First-principles data

When the superlattice intrinsic stacking fault on the (111) plane of CuAu (P4/mmm, No. 123) (1/6[112̄] shift, after a sideways translation away from the ideal geometry) is calculated with r2SCAN (remark: rough), the expansion normal to the fault is 0.03 Å. We ran r2SCAN on an O atom (neighbours Ga at 1.90 Å (which has 4 O), Ga at 1.90 Å (5 O), Zn at 2.03 Å (5 O), Zn at 2.23 Å (4 O); 3.82 Å from the defect) at an O vacancy holding two H (charge 0; as two H on metals; the missing O was bonded to 2 In and 2 Zn; nearest metals In at 1.9 Å, In at 2.2 Å, Zn at 2.3 Å, Zn at 2.3 Å and Ga at 3.4 Å) in amorphous InGaZnO4 of low density (5.24 g/cm³) (remark: such values missed their lab check; a learned potential made the glass) and found that its quadrupole coupling C_Q of ¹⁷O is 3.74 MHz and its field-gradient asymmetry η is 0.64.